With r2SCAN+rVV10, we obtain for an unsupported slab model of β-Ga2O3(010) built from 10 cation layers of the C2/m crystal (indexed on a 12.2 × 3.0 × 5.8 Å cell, with 2 × (O replaced by 2 Cl) on each face per 69 Å² cell) (remark: not checked against measurements) a surface stress fxx (x along the 5.81 Å cell edge, tensile > 0) of -0.89 N/m, a tension-positive surface stress at right angles to the cell's 5.81 Å side of -1.68 N/m and a magnitude of the surface stress fxy (x along the 5.81 Å cell edge) of 0.51 N/m.